Computed values

- LaMn2Ge2N (Cmmm): PBEsol+DMFT calculated band gap 0.0 eV